Simulation summary

rev-vdW-DF2 run on reaction Rh(hfac)(CO)2* → Rh(hfac)(CO)* + CO* on Rh(111) precovered with 0.6 hfac per nm², 1.57 nm² cell, hfac: hexafluoroacetylacetonate finished: Rh-C distance in the transition state (breaking bond) = 2.83 Å, magnitude of the transition state's imaginary frequency (rigid slab) = 161 cm-1, net Bader charge on the adsorbate in the transition state = -0.69 e, zero-point correction to the forward barrier = -0.01 eV